Simulation summary

compound & symmetry & system & method & remark & result \\
\hline
h-boron nitride & - & hydrogen–boron complex (H_i–B_N), at the measured lattice, charge 0, spin 1/2, about Cs symmetry, nucleus: B with 1 H at 1.38 Å, 2 N at 1.43 Å and 1 B at 1.69 Å, 1.69 Å from the atom with the most spin & HSE06 & in a test radical the isotropic part was over 25% off the all-electron value & isotropic component of the boron-11 hyperfine interaction 121 MHz; axial part b of the boron-11 hyperfine tensor (where A∥ = a + 2b) 20.2 MHz \\
4H-silicon carbide & P6_3mc, no. 186 & vanadium dopant on a silicon site neighboring a boron dopant on a silicon site, 4H polytype, charge -1, spin 1/2, on the hexagonal site of Si and the quasi-cubic site of Si, about C1 symmetry, nucleus: B with 4 C at 1.73 to 1.79 Å, part of the defect, 3.0 Å from the atom with the most spin & PBEsol on HSE06 geometries & - & isotropic component of the boron-11 hyperfine interaction 26.0 MHz; axial part b of the boron-11 hyperfine tensor (where A∥ = a + 2b) 1.71 MHz; ¹¹B nuclear quadrupole coupling eQV_zz/h 0.26 MHz; atomic spin population (Voronoi partitioning) 0.016 electrons \\
MgO & Fm-3m & Al on Mg's site next to B on Mg's site, charge +1, spin 1/2, about Cs symmetry, nucleus: B with 3 O at 1.53 Å and 3 Mg at 2.53 Å, part of the defect and with the most spin & r2SCAN on HSE06 geometries & in a test radical the isotropic part was over 25% off the all-electron value & isotropic component of the boron-11 hyperfine interaction 695 MHz; axial part b of the boron-11 hyperfine tensor (where A∥ = a + 2b) 38.3 MHz \\
hafnon (hafnium silicate) & - & titanium–boron complex (Ti_Hf–B_Si), charge 0, spin 1/2, about Cs symmetry, nucleus: B with 3 O at 1.40 Å, part of the defect, 2.27 Å from the atom with the most spin & PBEsol on HSE06 geometries & a lower, rearranged state exists & isotropic component of the boron-11 hyperfine interaction -1.51 MHz; axial part b of the boron-11 hyperfine tensor (where A∥ = a + 2b) 1.16 MHz; ¹¹B nuclear quadrupole coupling eQV_zz/h 3.12 MHz; atomic spin population (Voronoi partitioning) -0.004 electrons \\